DFT results

formula  symmetry  case  theory  result
monoclinic GeN8Si5  Pm  (001) plane strained biaxially by +3%  PBEsol  calculated band gap E_g 3.35 eV
Zr2MoRh3  R-3m  +3% biaxial strain in the (0001) plane  PBE  lattice constant a 5.505 Å; lattice parameter c 12.12 Å; density 9.193 g/cm^3; mean distance to the closest neighbouring atom 2.697 Å; shortest Zr–neighbor distance in the first coordination shell 2.949 Å; longest Zr–neighbour distance in the first coordination sphere 3.311 Å
Sn2GeSi  Pmm2  -0.75% uniaxial strain along [100]  PBE  lattice constant a 4.255 Å; lattice constant b 4.344 Å; lattice parameter c 6.200 Å; density 4.899 g/cm^3; mean distance to the closest neighbouring atom 2.582 Å; shortest Si–neighbor distance in the first coordination shell 2.511 Å
monoclinic titanium orthosilicate  P2  -  MACE-MPA-0 (machine-learned potential)  bulk elastic modulus 20 GPa
trigonal CoCuIn  P3m1  (0001) plane strained biaxially by +0.5%  LDA  ε_⊥ (normal to the (0001) plane) -0.321 %
monoclinic Ge4Si3Sn3  Cm  (001) plane strained biaxially by -1%  r²SCAN  density of states within about 0.2 eV of the Fermi energy 0.039 states/eV per atom; E(ε) − E(0) 2.296 meV/atom; mean in-plane normal stress in the tension-positive convention -1.370 GPa
InScAs4N6  P3m1  -  PBEsol  density 5.222 g/cm^3; mean distance to the closest neighbouring atom 2.031 Å; lattice constant a 3.718 Å; lattice parameter c 14.44 Å; average distance from the As site to its 4 nearest neighbors 2.119 Å
monoclinic MoS6Te2W3  Pm  (001) plane strained biaxially by +0.75%  PET-OMAD-S+D3(BJ) (machine-learned potential)  E(ε) − E(0) 1.572 meV/atom; mean in-plane normal stress in the tension-positive convention 1.810 GPa
orthorhombic Cd4HgS5  Imm2  (001) plane strained biaxially by +1%  PBEsol  longest S–neighbour distance in the first coordination sphere 2.547 Å; ε_⊥ (normal to the (001) plane) -1.507 %
tetragonal S10SbTa3  P4mm  -  r2SCAN+rVV10  density of states within about 0.4 eV of the Fermi energy 0.254 states/eV per atom
CdPbSe2  P-6m2  -  HSE06  calculated band gap E_g 0.00 eV
monoclinic GaMgN4ScSn  Pm  (100) plane strained biaxially by +2.4%  PBEsol  softest optical mode frequency at q = 0 (negative if unstable) 100.5 1/cm
trigonal O8Si3Zr  P3  uniaxially strained by +1.6% along [0001]  PBE  E(ε) − E(0) 1.931 meV/atom; σ (uniaxial, tension positive) 2.142 GPa
trigonal Cd5S7SeZn3  P3m1  -  Stillinger-Weber (force field)  bulk elastic modulus 72 GPa
cubic CoMoSi  F-43m  (001) plane strained biaxially by -1%  PBEsol  net magnetic moment μ 0.16 μB/atom
CSi7  P-43m  -  GFN1-xTB (tight binding)  density of states within about 0.2 eV of the Fermi energy 0.200 states/eV per atom; G_H 51.77 GPa; modulus of elasticity (Hill average) 133.5 GPa; second-order elastic constant C11 154.3 GPa; second-order elastic constant C12 81.62 GPa; second-order elastic constant C44 65.65 GPa